First-principles data

compound & case & theory & cell volume per cation [Å^3] & mean polar displacement of the anions from their fluorite sites [Å] & in-plane film stress, averaged over the two in-plane directions (tensile > 0) [GPa] \\
\hline
Pca2₁ HfO2 with 6.25% Sc on cation sites, compensated by vacancies on 1.56% of O sites & (001) film, -3% biaxial strain, one Hf30Sc2O63 SQS & r2SCAN+rVV10 & 31.82 & 0.292 & -15.8 \\